Calculated properties

r2SCAN+rVV10 + transition-state theory with a kT/h prefactor gives the Si dangling bond with one back bond each to Ge, O and Si near the SiO2/Si0.5Ge0.5(001) interface (Si0.5Ge0.5 strained to Si) (0.7 Å into the Si0.5Ge0.5 from interface 2, total charge 0, reaction: Si-H + H′2 → Si-H′ + HH′) (remark: one path at one site in one model; the products have a lower arrangement; the same calculation in HSE06 missed its lab check) a log10 of the zero-point-corrected reverse rate per second (at 125 °C) of -3.9 and a log10 of the zero-point-corrected reverse rate per second (at 400 °C) of 3.2.